| compound | space group | system | method | remark | result |
|---|---|---|---|---|---|
| α-Al2O3 | R-3c | Cr on Al's site, charge +2, spin 1/2, about C1 symmetry, nucleus: O with 1 Cr at 1.78 Å and 3 Al at 1.92 to 2.16 Å, 1.78 Å from the atom with the most spin | PBEsol on HSE06 geometries | - | isotropic ¹⁷O hyperfine coupling a 2.22 MHz; axial ¹⁷O hyperfine coupling b (A∥ = a + 2b) -11.2 MHz; quadrupole coupling eQVzz/h of ¹⁷O -2.74 MHz; net spin on the atom (in its Voronoi cell) 0.019 electrons |
| Si–Ge bond oxidation in SiH<sub>2</sub>(GeH<sub>3</sub>)-GeH<sub>3</sub> (SiGe cluster model) by aqueous H<sub>2</sub>O<sub>2</sub> | - | microsolvated by 4 additional waters, 1 mol/L etchant, concerted oxidation | ωB97M-V/C-PCM//B3LYP-D4 | this method missed its lab check | Gibbs energy of the reactant complex relative to the separated reactants (25 °C) 38.3 kJ/mol; Gibbs energy of the transition state relative to the separated reactants (Si-O forms, Ge-O forms, Si-Ge breaks, O-O breaks and 4 H transfers, 25 °C) 141.8 kJ/mol; Gibbs energy of the product complex relative to the separated reactants (25 °C) -388.6 kJ/mol |
| the aqueous cleavage of the Si-Br bond of Si(SiH3)3-Br (a cluster model of silicon after a halogen's etch) by water | - | 2 further explicit waters, in pure water, associative path | ωB97M-V/C-PCM//B3LYP-D4 | this method missed its lab check | Gibbs energy of the reactant complex relative to the separated reactants (25 °C) 22.8 kJ/mol; Gibbs energy of the intermediate relative to the separated reactants (adduct, 25 °C) 4.1 kJ/mol; Gibbs energy of the second transition state relative to the separated reactants (Si-Br breaks and H transfer, 25 °C) 17.6 kJ/mol; Gibbs energy of the product complex relative to the separated reactants (25 °C) 14.5 kJ/mol |
| In-Ga-Zn oxide (amorphous, 1:2:1 metal atomic ratio) | - | O atom (bonded to 1 In, 1 Ga and 1 Zn; 3.82 Å from the defect) at an O vacancy holding one H (charge +1; as H on metal; the missing O was bonded to 1 In and 2 Zn; nearest metals Zn at 1.9 Å, In at 1.9 Å, Zn at 1.9 Å, Ga at 3.5 Å and Ga at 3.7 Å) | LAK on r2SCAN geometries | such values missed their lab check; a learned potential made the glass; includes a lasting rearrangement of the glass | quadrupole coupling C_Q of ¹⁷O 4.62 MHz |
| orthorhombic (Pca2_1) ZrO<sub>2</sub>(001) ferroelectric capacitor with Ti-terminated TiN(111) electrodes at zero bias | - | 8 cation planes thick, rock-salt TiN strained to fit the film, abrupt single-domain model, polarization counted from cubic fluorite, with 1 O added for each outermost cation at its top interface, polarized away from the top interface | r2SCAN+rVV10 | not checked against measurements; a band edge is near the Fermi level in r2SCAN+rVV10, so carriers may spill into the film in the reference capacitor; electrons in the film probably pin an interface's barrier in the reference capacitor | shift of the top interface's electron barrier from the stoichiometric interface's 0.48 eV |
| the reaction Hf(NH2)Br3* → Hf(HBr)(NH)Br2* on Hf/N-terminated HfN(100) | - | - | rev-vdW-DF2 | - | N-H distance in the transition state (breaking bond) 2.53 Å; Br-H distance in the transition state (forming bond) 1.45 Å; magnitude of the transition state's imaginary frequency (rigid slab) 242 cm-1; net Bader charge on the adsorbate in the transition state -0.66 e; zero-point correction to the forward barrier -0.19 eV |
| zinc-blende GaAs | F-43m | O on As's site next to Si on Ga's site, charge +2, Cs symmetry, atom: the defect's O, with 1 Si and 1 Ga as neighbours | r²SCAN | - | on-site force constant (stiffest axis, with all other atoms held) 28.9 eV/Å²; on-site force constant (middle axis, with all other atoms held) 5.45 eV/Å²; on-site force constant (softest axis, with all other atoms held) 3.07 eV/Å² |
| amorphous InGaO_x (In/Ga = 1/2) | - | Ga atom (bonded to 4 O at 1.81 to 1.90 Å) (the lower in coupling of 2 such), quenched sample no. 6, free of defects | r2SCAN with semicore states | such values missed their lab check; a learned potential made the glass | quadrupole coupling C_Q of ⁷¹Ga -17.9 MHz |